loss of one H atom from adsorbed BH3 to the Rh(111) surface, leaving BH2* and H*, at a fluorine precoverage of 11.9 atoms per nm², 1.01 nm² cell by harmonic transition-state theory on RPBE//rev-vdW-DF2 → log10 of the forward rate constant in s⁻¹ at 200 °C 10.0, log10 of the forward rate constant in s⁻¹ at 300 °C 10.6, log10 of the forward rate constant in s⁻¹ at 400 °C 11.0, base-10 logarithm of the per-site reverse rate constant in s⁻¹ at 300 °C and unit coverages 12.5
the reaction CF4* → CF3* + F* on Ir(100) by harmonic transition-state theory on RPBE//rev-vdW-DF2 → log10 of the forward rate constant in s⁻¹ at 200 °C -8.0, log10 of the forward rate constant in s⁻¹ at 300 °C -4.2, log10 of the forward rate constant in s⁻¹ at 400 °C -1.6, base-10 logarithm of the per-site reverse rate constant in s⁻¹ at 300 °C and unit coverages -3.1, log10 of the reaction probability per incident gas molecule at 300 °C -19.7